Calculated properties

[r2SCAN+rVV10] Pb2PoS (R-3m): closest Pb–S contact distance = 3.01 angstrom, closest Pb–Po contact distance = 3.28 angstrom
[DFT-r2SCAN] TiTa4B6 (Cmmm): elastic constant C11 = 608 GPa, elastic constant C12 = 122 GPa, elastic constant C13 = 166 GPa, elastic constant C22 = 607 GPa, elastic constant C23 = 159 GPa, elastic constant C33 = 520 GPa
[r2SCAN+U] FeO7P2Zn (P2_1/c): electron effective mass = 6.30 m0
[DFT-r2SCAN] HfFe4P12 (Im-3) (remark: metallic, and in good metals electrons carry most of the heat): Pugh ratio (K/G) = 1.29, longitudinal speed of sound = 7.90 km/s, transverse elastic wave velocity vt = 4.88 km/s, vm = 5.39 km/s, θ_Debye = 674 K, minimal lattice thermal conductivity (k_min) = 1.7 W/(m·K)